Task: estimate the DFT-PBEsol result for the band of the O-H stretch of hydrogen-bonded OH bonded to Si (the higher in wavenumber of 2 such; one mode per cell) at the reacting site after the step O-H* + Si(nPr)(OMe)3 → O-Si(OMe)3* + C3H8 on OH-terminated amorphous SiO2 (4.1 OH nm⁻²) (A_cell = 1.5 nm²) (remark: not checked against measurements; one small patch, and a learned potential made the glass; the product may have lower forms; rough, from few k-points).
Answer: infrared intensity (per cell, summed over both in-plane directions) 570 km/mol